Computed values

rev-vdW-DF2//r2SCAN+rVV10 run on β-Si3N4(0001) surface with 6.0 NH2/nm² and 6.0 NH/nm², reaction N-SiCl3* + NH3 → N-SiCl2(NH2)* + HCl (co-reactant's ligand exchange; following N-H* + SiCl4 → N-SiCl3* + HCl; the grafted Si is bonded to one NH of the surface), periodic surface cell, 1.50 nm² (remark: r2SCAN+rVV10 missed its lab check on barriers) finished: activation barrier (from the adsorbed state) = 0.45 eV, transition-state energy (relative to the separated reactants) = 0.17 eV, reverse barrier (from the adsorbed products) = 0.93 eV, overall barrier (largest rise from any state to a later one, desorption included) = 1.05 eV
r2SCAN+rVV10 run on (101)-oriented alpha-cristobalite SiO2 with a silanol number of 4.9 OH/nm2 (all single silanols), reaction O-H* + SiH3(NSi2H6) → O-SiH2(NSi2H6)* + H2 (first ligand exchange), slab area 1.63 nm² per cell (remark: this method missed its lab check on barriers) finished: activation barrier (from the adsorbed state) = 1.46 eV, transition-state energy (relative to the separated reactants) = 0.94 eV, reverse barrier (from the adsorbed products) = 2.23 eV